With r2SCAN+rVV10, we obtain for the (10$\bar{2}$) surface of YScTe$_3$ (yttrium scandium telluride) [No. 11] (outermost layer Te, subsurface Te and Sc) an outer atoms move out from slab middle (Te) of 0.02 Å.

Calculations on the (100) surface of Cs$_2$AgCl$_3$ (cesium silver chloride) [No. 62] (outermost layer Cs, subsurface Cl) with r2SCAN+rVV10 yield an outer atoms move out from slab middle (Cs) of -0.23 Å.

Calculations on the (110) surface of CaCuRhO$_4$ (calcium copper rhodium oxide) [No. 74] (outermost layer a half-occupied layer of Ca, subsurface 2 O) with DFT-r2SCAN yield an outer atoms move out from slab middle (Ca) of -0.06 Å.

With DFT-r2SCAN, we obtain for the (103) surface of La2PtO2 [I4/mmm] (ending in O over La) an outer atoms move out from slab middle (O) of 0.16 Å.

Calculations on the (10$\bar{1}$0) surface of Zr-Ni-Al compound Zr$_6$NiAl$_2$ [No. 189] (outermost layer Zr, subsurface Al) with DFT-r2SCAN yield an outer atoms move out from slab middle (Zr) of -0.10 Å.

With DFT-r2SCAN, we obtain for the (31$\bar{1}$) surface of Sr$_2$ZnRuO$_6$ (strontium zinc ruthenium oxide) [No. 12] (outermost layer O, subsurface O) an outer atoms move out from slab middle (O) of -0.17 Å.

With DFT-r2SCAN, we obtain for the (172) surface of Sn2IF3 [Cmcm] (ending in Sn0.5I0.5 (out of Sn2IF3) over Sn1.5I0.5F3 (out of Sn2IF3) and Sn2IF3) an outer atoms move out from slab middle (Sn) of -0.07 Å and an outer atoms move out from slab middle (I) of 0.06 Å.

With DFT-r2SCAN, we obtain for the (0001) surface of Y-Co compound Y$_2$Co$_7$ [No. 166] (outermost layer a half-occupied layer of Co, subsurface Y) an outer atoms move out from slab middle (Co) of -0.38 Å.

Calculations on the rutile PdO$_2$(101) surface (outermost layer O, subsurface Pd) with DFT-r2SCAN yield an outer atoms move out from slab middle (O) of 0.06 Å.

Calculations on the Sb$_2$S$_3$(20$\bar{1}$) surface [No. 12] (outermost layer SbS, subsurface SbS and S) with r2SCAN+rVV10 yield an outer atoms move out from slab middle (Sb) of 0.16 Å and an outer atoms move out from slab middle (S) of 0.12 Å.

With DFT-r2SCAN, we obtain for the Ba$_2$Mn$_3$Sb$_2$O$_2$(103) surface [No. 139] (outermost layer a half-occupied layer of MnO, subsurface BaMn) an outer atoms move out from slab middle (Mn) of -0.41 Å and an outer atoms move out from slab middle (O) of -0.29 Å.

Calculations on the (110) surface of In [I4/mmm] (ending in half a plane of In over In) with DFT-r2SCAN yield an outer atoms move out from slab middle (In) of -0.36 Å.

With DFT-r2SCAN, we obtain for the (0001) surface of SrInSn [P63/mmc] (ending in half a plane of Sr over Sn) an outer atoms move out from slab middle (Sr) of -0.46 Å.

With r2SCAN+rVV10, we obtain for the ordered Hg$_{0.4}$Cd$_{0.6}$Se$_{0.2}$S$_{0.8}$(1110) surface [No. 119] (outermost layer Hg$_2$Cd$_3$SeS$_4$, subsurface Hg$_2$Cd$_3$SeS$_4$) an outer atoms move out from slab middle (S) of 0.14 Å, an outer atoms move out from slab middle (Hg) of -0.49 Å, an outer atoms move out from slab middle (Cd) of -0.52 Å and an outer atoms move out from slab middle (Se) of 0.31 Å.

With DFT-r2SCAN, we obtain for the (0001) surface of Y$_9$In$_3$N$_2$ (yttrium indium nitride) [No. 164] (outermost layer Y$_3$In, subsurface N, Y$_3$In and N) an outer atoms move out from slab middle (Y) of 0.04 Å and an outer atoms move out from slab middle (In) of -0.09 Å.

With DFT-r2SCAN, we obtain for the (110) surface of Ni$_2$AlO$_4$ (nickel aluminum oxide) [No. 227] (outermost layer a half-occupied layer of NiO$_2$, subsurface NiAlO$_2$) an outer atoms move out from slab middle (O) of -0.16 Å and an outer atoms move out from slab middle (Ni) of -0.17 Å.

Calculations on the Sc$_2$BC$_2$(101) surface [No. 139] (outermost layer Sc, subsurface C) with DFT-r2SCAN yield an outer atoms move out from slab middle (Sc) of -0.18 Å.

Calculations on the (101) surface of C3H4KN3OS3 [P-1] (ending in KH over 2 O, S, H and KC6H6N5S2) with r2SCAN+rVV10 yield an outer atoms move out from slab middle (H) of -0.20 Å and an outer atoms move out from slab middle (K) of -0.23 Å.

Calculations on the (110) surface of Zr$_5$Ge$_4$ (zirconium germanide) [No. 92] (outermost layer a half-occupied layer of Zr, subsurface 2 Ge) with DFT-r2SCAN yield an outer atoms move out from slab middle (Zr) of -0.19 Å.

Calculations on the (001) surface of CaAu$_2$Si$_2$ (calcium gold silicide) [No. 139] (outermost layer a half-occupied layer of Au, subsurface Si) with DFT-r2SCAN yield an outer atoms move out from slab middle (Au) of -0.43 Å.

Calculations on the SrZnCr(PO$_4$)$_2$(001) surface [No. 2] (outermost layer Sr, subsurface O) with r2SCAN+U yield an outer atoms move out from slab middle (Sr) of -0.31 Å.

Calculations on the (010) surface of C10H8CdCl2N2 [Pban] (ending in 2 H over 2 H and Cl) with r2SCAN+rVV10 yield an outer atoms move out from slab middle (H) of -0.01 Å.

Calculations on the (01$\bar{1}$2) surface of Rb$_2$Nb$_6$VCl$_{18}$ (rubidium niobium vanadium chloride) [No. 148] (outermost layer Rb, subsurface Cl) with r2SCAN+U yield an outer atoms move out from slab middle (Rb) of -0.27 Å.

Calculations on the (10-10) surface of SrCuF6 [R-3m] (ending in F over 2 F and SrCu) with DFT-r2SCAN yield an outer atoms move out from slab middle (F) of 0.03 Å.